Simulation summary

hexagonal LaHS (P6_3/mmc) was studied in r²SCAN, where its incompressibility equals 83 GPa.
Within r²SCAN, orthorhombic Cr2IrB6 (Cmcm) is found to have a heat of formation of -0.30 eV per atom.
triclinic Hg3Re8Se16 (P-1) was studied in r2SCAN+rVV10 with the gap of HSE06, with independent particles, where its largest principal refractive index at 1550 nm equals 3.86.
tetragonal Pt3Cu2ZnH2 (P4/mmm) was studied in GGA-PBEsol, where its shear modulus μ equals 63 GPa and its elastic modulus equals 172 GPa.
Within r2SCAN+U+rVV10, with HSE06's ε∞, monoclinic CuBeF4 (P2_1/c) is found to have a highest zone-centre vibrational frequency including the LO shift of 925 cm⁻¹ and a total width of the hyperbolic bands of 272 cm⁻¹.
Within GGA-PBEsol, rhombohedral Rh2Ir (R-3m) (wavelength: 633, thickness: 10) is found to have a smallest eigenvalue of the plasma frequency tensor of 7.45 eV, a second-highest principal plasma energy divided by the highest of 1, a reflectance R at λ = 633 nm of 77 %, a LSPR quality factor −ε′/ε″ (λ = 633 nm) of 0.68, a lightness L* of 91 and an a* value of -2.
AgAu3O6 (P1) was studied in r²SCAN, where its shear modulus μ equals 43 GPa and its elastic modulus equals 112 GPa.
Within r²SCAN, orthorhombic TaNb5InSb (Pmm2) is found to have a heat of formation of -0.18 eV per atom.
orthorhombic titanium orthosilicate (TiSiO4) (Cmmm) was studied in r²SCAN, where its heat of formation equals -3.03 eV per atom.
Within GGA-PBEsol, rhombohedral Zn3BeB6O13 (R3m) is found to have a heat of formation of -2.29 eV per atom.
Within r²SCAN, the (100) facet of orthorhombic TiSnO4 (Pbca) is found to have an E_surf of 1.17 J/m².
Within r²SCAN, Y2W3O12 (I41/a) is found to have a heat of formation of -2.83 eV per atom. In experiments on Y2W3O12 (Pbcn), the formation enthalpy is -4740 kJ/mol.
trigonal MnAlAsO6 (P312) was studied in r2SCAN+U, where its atomic volume equals 9.0 Å3/atom.
Within r²SCAN, tetragonal La3Ni2N3 (I4/mmm) is found to have an incompressibility of 122 GPa.
The (111) surface of Tl2Mg8Te9 (Pm-3m) was studied in r2SCAN+rVV10, where its valence band maximum below the vacuum level equals 5.14 eV.
Within r2SCAN+U, tetragonal Mg15CoO16 (P4/mmm) is found to have a shear modulus μ of 131 GPa and an elastic modulus of 312 GPa.
Within r²SCAN, the (310) facet of tetragonal La5AuTe4 (I4/m) is found to have a work function of 2.88 eV.
NaN3 (Pa-3) was studied in r²SCAN, where its net spin moment equals 0.00 μB per atom.
monoclinic MgZn2Al3Sb3Te3 (P2_1) was studied in G0W0 with the Wannier-Mott model (from r2SCAN) (remark: with the binding by the Wannier-Mott model), where its calculated optical band gap (G0W0-BSE) equals 2.51 eV and its lowest direct excitonic transition energy from G₀W₀ and the Bethe–Salpeter equation equals 2.51 eV.
Within r²SCAN, cubic Co2GaGe (Fm-3m) is found to have a ρ_calc of 9.17 g/cm³, an E_compound − E_competing phases of 87 meV per atom, a crystal binding energy relative to isolated atoms of 4.08 eV per atom and a density of states at the Fermi energy of 0.31 per eV per atom.
Within r2SCAN+U, hexagonal NaMoO2 (P6_3/mmc) is found to have a calculated min. direct gap of 3.53 eV.
tetragonal Pd2ZrS4 (I4_1/a) was studied in r²SCAN, where its calculated bandgap energy equals 0.61 eV.
Within HSE, rhombohedral BiGeTe3 (R-3) is found to have a calculated bandgap energy of 1.11 eV.
Within r²SCAN, tetragonal Pd5CuBe3 (I4mm) (spin-orbit: if heavy) is found to have a r2SCAN electron-phonon resistivity at room temperature in the lowest-resistivity direction, including any SOC correction of 4.60 micro-ohm cm, a r2SCAN electrical resistivity anisotropy ratio (max/min, including any SOC correction) of 1.58, a phonon-limited resistivity at 77 K from the Ziman formula (r2SCAN, including any spin-orbit correction) of 0.68 micro-ohm cm, a r2SCAN phonon-limited temperature coefficient of resistivity α at room temperature with any correction for spin-orbit coupling of 0.394 % per K, a Drude transport lifetime τ_tr at room temperature of 24.5 fs and a ħω_p (r²SCAN) of 6.17 eV.
Within strained cells' levels (r2SCAN, without spin-orbit coupling), tetragonal Ag2MgGeTe4 (I-4) is found to have a hole deformation potential Ξ_h of 1.8 eV.
ZnBeS2 (P-4m2) (temperature: 300) was studied in Boltzmann equation in r2SCAN, where its Tr(κ_L)/3 at room temperature from DFT (r2SCAN) and the Boltzmann transport equation equals 27.63 W/(m·K), its minimum over directions of the r2SCAN lattice thermal conductivity (LTC) at room temperature equals 20.8 W/(m·K), its ratio of largest to smallest principal lattice thermal conductivity at room temperature from the phonon Boltzmann equation at the r²SCAN level equals 1.49, its mean relative phonon linewidth at room temperature (BTE, r2SCAN) equals 0.61 % and its off-diagonal share of the lattice thermal conductivity at room temperature from r2SCAN Boltzmann transport equals 0.25 %.
orthorhombic Ag5Te4 (Pmm2) was studied in r2SCAN, from the Fermi surface, where its mean plasma frequency equals 3.52 eV.
Within GGA-PBEsol, cubic MnCo3 (Fm-3m) is found to have a phonon-limited resistivity along the most conductive direction at room temperature of 10.37 micro-ohm cm, a mean spin polarization of the phonon-limited electrical conductivity of 85 %, a magnitude of the average transport spin polarization (electron–phonon scattering only) of 85 % and a max. current spin polarization P_max over all directions (e–ph scattering only) of 85 %.
Within r2SCAN+U, ScMoO2 (C2/c) (remark: without scattering by spins) is found to have a lattice thermal conductivity along the a axis at room temperature from the Boltzmann transport equation with r2SCAN+U of 27.44 W/(m·K), a κ_lat,b (300 K, BTE, r²SCAN+U) of 20.27 W/(m·K), a phonon thermal conductivity in the c direction at room temperature from the BTE with r2SCAN+U force constants of 21.42 W/(m·K), a lattice thermal conductivity along the most conductive direction at room temperature (BTE, r2SCAN+U) of 27.89 W/(m·K) and an orientation-averaged κ_ph at room temperature with all elements monoisotopic (Boltzmann transport, r2SCAN with a Hubbard U correction) of 24.63 W/(m·K).
Within HSE, orthorhombic Na2AuAs (Cmcm) is found to have a calculated min. direct gap of 0.82 eV.
Within derived from AMSET without the carriers' screening of phonons (r2SCAN's bands fitted to HSE06's, with spin-orbit coupling), and from the phonons' Boltzmann equation (r2SCAN+rVV10), monoclinic RaBa2SrCe3ThAs8 (C2/m) (temperature: 600, bands: hse06, carriers: holes, doping: 19) is found to have a peak p-type ZT at 600 K with the lattice thermal conductivity scaled from 300 K of 0.42.
Within r2SCAN+U, monoclinic Al4Ti3B4O18 (P2_1/c) (NM calculation) is found to have a heat of formation of -3.08 eV per atom.